DFT results

| Crystal | Space group | System | Functional | Remark | Surface energy [J/m2] |
|---|---|---|---|---|---|
| Hf2Sn | I4/mmm | (001) surface, 14.4 Å film | vdW-DF-C09 | doubtful: it includes the strain energy of another functional's geometry | 3.0 |
| (11-20) Mg2Au4AgAl surface | #166 | slab thickness = 6.8 Å | PET-MAD-S 1.6 (machine-learned potential) | - | 1.0 |
| (001) Au5Zn2 surface | #15 | slab thickness = 3.7 Å | r²SCAN | - | 1.0 |
| (10-11) La2Al2Se surface | #166 | slab thickness = 14.9 Å | optB88-vdW | doubtful: it includes the strain energy of another functional's geometry | 1.3 |
| (11-20) Cr2GaN surface | #160 | slab thickness = 4.2 Å | GAM | doubtful: it includes the strain energy of another functional's geometry | 1.6 |
| (110) Y5AgIn4 surface | #123 | slab thickness = 10.0 Å | GGA-PBEsol | - | 1.0 |
| (110) SrY4Rh5 surface | #123 | slab thickness = 4.8 Å | MACE-MPA-0 (machine-learned potential) | - | 0.9 |
| IrPTe | Pca21 | (010) surface, 18.2 Å film | PET-OMAD-S (machine-learned potential) | - | 0.8 |
| (100) Cd5S2Se3 surface | #44 | slab thickness = 6.3 Å | PET-MAD-S 1.6 (machine-learned potential) | - | 0.4 |
| (100) Zn2CdTe3 surface | #36 | slab thickness = 19.7 Å | CHGNet 0.3.0 (machine-learned potential) | - | 0.1 |
| Pd5Ag | P4/mmm | (110) surface, 11.7 Å film | MS1 | doubtful: it includes the strain energy of another functional's geometry | 1.6 |
| (110) Ca3Mg2Ag surface | #123 | slab thickness = 10.5 Å | DFT-LDA | doubtful: it includes the strain energy of another functional's geometry | 0.8 |
| (101) La6Sn3O2 surface | #139 | slab thickness = 9.5 Å | r2SCAN+D3(BJ) | - | 1.0 |
| TiCuGeSi | P4/nmm | (100) surface, 5.4 Å film | GGA-PBEsol | - | 2.1 |
| (11-20) VNiGa surface | #194 | slab thickness = 4.1 Å | r²SCAN | - | 1.8 |
| (010) Cs2SiH2F4 surface | #12 | slab thickness = 11.8 Å | WC | doubtful: it includes the strain energy of another functional's geometry | 0.3 |
| (11-20) Ga3Al2P3Sb2 surface | #160 | slab thickness = 6.1 Å | HSE | doubtful: it includes the strain energy of another functional's geometry | 0.7 |
| (100) ScHf2Zn9 surface | #12 | slab thickness = 12.5 Å | GGA-PBEsol | - | 1.6 |
| (111) cubic samarium dihydride surface | - | slab thickness = 9.4 Å | r²SCAN | - | 0.6 |
| (001) Nb3Ga2C surface | #213 | slab thickness = 8.8 Å | WC | doubtful: it includes the strain energy of another functional's geometry | 2.7 |
| SrPt2CuGa | I-4m2 | (100) surface, 4.2 Å film | HSE | doubtful: it includes the strain energy of another functional's geometry | 1.0 |
| (110) CoCuAl2 surface | #225 | slab thickness = 10.2 Å | EAM (force field) | - | 1.3 |
| (111) MnIr3 surface | #221 | slab thickness = 8.7 Å | WC | doubtful: it includes the strain energy of another functional's geometry | 2.7 |
| (100) ScNiAlN surface | #129 | slab thickness = 6.6 Å | GGA-PBEsol | - | 1.8 |